Computed values

rev-vdW-DF2//r2SCAN+rVV10 gives the reaction Ru(tmm)(CO)3 → Ru(tmm)(CO)2* + CO* (Ru(tmm)(CO)3 = tricarbonyl(trimethylenemethane)ruthenium) at a full inhibitor layer of bis(dimethylamino)dimethylsilane (bound by SiMe2(NMe2)2 → SiC6H17N2* + ½ H2; 1.9 per nm²) on bare Ru(0001) surface (1.57 nm² cell) (remark: not checked against measurements; the inhibitors move aside, over an unknown barrier) a reaction energy to the adsorbed products, relative to the separated reactants of -1.97 eV.